compound, symmetry, lab value, method, result
Ir2P2Sr(10-11) surface, P3221, -, r2SCAN meta-GGA, surface energy 1.39 J/m²
AlAs, -, band gap = 2.16 eV (298 K), GW (G0W0@r²SCAN), calculated band gap 2.45 eV